Simulation summary

GeCl<sub>2</sub>(NH<sub>2</sub>)⁻ formation by electron attachment to gas-phase GeCl<sub>3</sub>(NH<sub>2</sub>) with loss of a neutral chlorine atom by r2SCAN-D4//ωB97X-D3(BJ) (remark: not checked against measurements) → 0 K thermochemical limit for the reaction 0.80 eV
Al(N(CH3)2)3 adsorbed on Al/Co-terminated CoAl(110) by rev-vdW-DF2 → nearest surface Co distance from adsorbate Al 2.38 Å, nearest-neighbour distance from adsorbate Al to surface Al 2.88 Å, nearest surface Al distance from adsorbate N 2.06 Å, longest Al-N bond length in the adsorbate 2.00 Å, longest C-N bond length in the adsorbate 1.48 Å